Formula; System; Theory; Result
second intermediate in the aqueous cleavage of the Si-Ge bond of SiH2(OH)-Ge(GeH3)3 (a cluster model of SiGe) by F⁻; "3 further explicit waters, etchant at 1 mol/L, associative path; at this point: with the bond broken and a new group on the center"; B3LYP-D4/C-PCM; "Si-Ge bond distance (bond to the leaving group) 4.554 Å; Si-F bond length (entering group) 1.631 Å; angle between the newly formed bond and the leaving-group bond 139 degrees"
the first transition state in the aqueous oxidation of the Si-Ge bond of Si(GeH3)2(OH)-GeH3 (a cluster model of SiGe) by HO2⁻; "3 further explicit waters, etchant at 1 mol/L, multistep oxidation; at this point: Si-O forms"; B3LYP-D4/C-PCM; "Si-Ge bond distance (bond to the leaving group) 2.398 Å; magnitude of the imaginary vibrational frequency 93 cm⁻¹; forming Si–O bond distance 2.401 Å; ∠(incoming group···central atom–leaving group) 80 degrees"